tetragonal Ag2Cl3Na(100) surface (space group #139), thickness t = 3.9 Å by MS1 => electron affinity 3.32 eV
galena (PbS), (110) facet, thickness t = 8.3 Å by DFT-PBEsol => electron affinity 3.37 eV; vs measured: PbS (Fm-3m): electron affinity = 4.6 eV (300 K)
monoclinic InSSb (space group #12), atomically thin sheet, 1-layer by HSEsol => electron affinity 3.37 eV
monoclinic BiO4Y(010) surface (space group #15), thickness t = 16.6 Å by DFT-HSE06 => electron affinity 5.72 eV